At the PBEsol+DMFT level, TiS [P63/mmc] (-2.4% biaxial strain in the (10-10) plane) shows a maximum dynamically screened moment of a d shell in the paramagnetic state of 0.216 Bohr magnetons, a largest instantaneous d-electron local moment of 1.622 Bohr magnetons and a QP mass enhancement of 1.283. At the PBEsol+DMFT level, Pd3Au [I4/mmm] (-2.25% biaxial strain in the (100) plane, other dimensions held) shows a maximum dynamically screened moment of a d shell in the paramagnetic state of 0.105 Bohr magnetons, a largest instantaneous d-electron local moment of 0.693 Bohr magnetons and a QP mass enhancement of 1.183. According to PBEsol+DMFT, tetragonal Ta5Rh [P4/mmm, no. 123] has a maximum dynamically screened moment of a d shell in the paramagnetic state of 0.045 Bohr magnetons, a largest instantaneous d-electron local moment of 1.258 Bohr magnetons and a QP mass enhancement of 1.013. According to PBEsol+DMFT, triclinic MnCr2Te4 [P-1, no. 2] has a maximum dynamically screened moment of a d shell in the paramagnetic state of 4.456 Bohr magnetons and a largest instantaneous d-electron local moment of 4.524 Bohr magnetons. At the PBEsol+DMFT level, Mn5S4Se [Cm] (on the lattice of Cd5S4Se) shows a maximum dynamically screened moment of a d shell in the paramagnetic state of 4.840 Bohr magnetons and a largest instantaneous d-electron local moment of 4.856 Bohr magnetons. At the PBEsol+DMFT level, Fe3PtNi2 [Cmmm] shows a maximum dynamically screened moment of a d shell in the paramagnetic state of 2.299 Bohr magnetons and a largest instantaneous d-electron local moment of 2.625 Bohr magnetons. According to PBEsol+DMFT, hexagonal Sc2MoB6 [P6/mmm, no. 191] has a maximum dynamically screened moment of a d shell in the paramagnetic state of 0.170 Bohr magnetons, a largest instantaneous d-electron local moment of 1.732 Bohr magnetons and a QP mass enhancement of 1.108. At the PBEsol+DMFT level, MgNb2O5 [Cmcm] (on the lattice of MgTi2O5) shows a maximum dynamically screened moment of a d shell in the paramagnetic state of 0.095 Bohr magnetons and a largest instantaneous d-electron local moment of 1.389 Bohr magnetons. At the PBEsol+DMFT level, tetragonal FeCoS2 [P-4m2, no. 115] shows a maximum dynamically screened moment of a d shell in the paramagnetic state of 0.216 Bohr magnetons, a largest instantaneous d-electron local moment of 1.823 Bohr magnetons and a QP mass enhancement of 1.332. According to PBEsol+DMFT, orthorhombic FeIr5 [Cmmm, no. 65] (uniaxially strained by -1.2% along [100]) has a maximum dynamically screened moment of a d shell in the paramagnetic state of 1.228 Bohr magnetons, a largest instantaneous d-electron local moment of 2.198 Bohr magnetons and a QP mass enhancement of 1.556. At the PBEsol+DMFT level, B2 MnPd [Pm-3m, no. 221] (ε_biax = +2.4% in the (001) plane) (remark: not the ground state) shows a maximum dynamically screened moment of a d shell in the paramagnetic state of 3.990 Bohr magnetons and a largest instantaneous d-electron local moment of 4.066 Bohr magnetons. According to PBEsol+DMFT, rhombohedral CoPtF6 [R-3, no. 148] ((10-10)-plane biaxial strain: +1.6%, cell clamped out of plane) has a maximum dynamically screened moment of a d shell in the paramagnetic state of 2.931 Bohr magnetons and a largest instantaneous d-electron local moment of 2.946 Bohr magnetons. According to PBEsol+DMFT, Ni4Sn5Ge3 [P-43m] (+1.6% uniaxial strain along [001]) has a maximum dynamically screened moment of a d shell in the paramagnetic state of 0.030 Bohr magnetons, a largest instantaneous d-electron local moment of 0.956 Bohr magnetons and a QP mass enhancement of 1.135. According to PBEsol+DMFT, cubic VPt [Pm-3m, no. 221] has a maximum dynamically screened moment of a d shell in the paramagnetic state of 1.672 Bohr magnetons, a largest instantaneous d-electron local moment of 2.419 Bohr magnetons and a QP mass enhancement of 2.547. At the PBEsol+DMFT level, WNi2Pt2 [C2/m] shows a maximum dynamically screened moment of a d shell in the paramagnetic state of 0.102 Bohr magnetons, a largest instantaneous d-electron local moment of 1.035 Bohr magnetons and a QP mass enhancement of 1.245. At the PBEsol+DMFT level, 1T-NbTe2 shows a maximum dynamically screened moment of a d shell in the paramagnetic state of 0.216 Bohr magnetons, a largest instantaneous d-electron local moment of 1.784 Bohr magnetons and a QP mass enhancement of 1.164. At the PBEsol+DMFT level, cubic TiAg2In [F-43m, no. 216] (lattice parameters set to ZrAg2In values) shows a maximum dynamically screened moment of a d shell in the paramagnetic state of 0.576 Bohr magnetons, a largest instantaneous d-electron local moment of 1.818 Bohr magnetons and a QP mass enhancement of 1.456. At the PBEsol+DMFT level, rhombohedral V3N2 [R-3c, no. 167] (lattice parameters set to Nb3N2 values) shows a maximum dynamically screened moment of a d shell in the paramagnetic state of 0.451 Bohr magnetons, a largest instantaneous d-electron local moment of 1.939 Bohr magnetons and a QP mass enhancement of 1.622. At the PBEsol+DMFT level, monoclinic Ru2Pt [C2/c, no. 15] shows a maximum dynamically screened moment of a d shell in the paramagnetic state of 0.136 Bohr magnetons, a largest instantaneous d-electron local moment of 1.600 Bohr magnetons and a QP mass enhancement of 1.164. At the PBEsol+DMFT level, monoclinic SnTiSe2Te2 [P2/m, no. 10] shows a maximum dynamically screened moment of a d shell in the paramagnetic state of 0.097 Bohr magnetons, a largest instantaneous d-electron local moment of 1.502 Bohr magnetons and a QP mass enhancement of 1.061. At the PBEsol+DMFT level, Ti2AgAl3 [Cmmm] (+1.5% biaxial strain in the (010) plane) shows a maximum dynamically screened moment of a d shell in the paramagnetic state of 0.205 Bohr magnetons, a largest instantaneous d-electron local moment of 1.664 Bohr magnetons and a QP mass enhancement of 1.204. At the PBEsol+DMFT level, trigonal Hf2Ti3NbN6 [P-3m1, no. 164] shows a maximum dynamically screened moment of a d shell in the paramagnetic state of 0.133 Bohr magnetons, a largest instantaneous d-electron local moment of 1.597 Bohr magnetons and a QP mass enhancement of 1.152. According to PBEsol+DMFT, cubic NiCuIn [F-43m, no. 216] has a maximum dynamically screened moment of a d shell in the paramagnetic state of 0.055 Bohr magnetons, a largest instantaneous d-electron local moment of 0.939 Bohr magnetons and a QP mass enhancement of 1.186. According to PBEsol+DMFT, monoclinic CoTe5 [P2/m, no. 10] (external pressure of 1 GPa) has a maximum dynamically screened moment of a d shell in the paramagnetic state of 0.322 Bohr magnetons, a largest instantaneous d-electron local moment of 1.352 Bohr magnetons and a QP mass enhancement of 1.265.